Simulation summary

Calculations on Li2HfP2 (P-3m1) with HSE03 (remark: without LO-TO splitting) yield a highest-frequency Γ mode without LO–TO splitting of 431 cm^-1.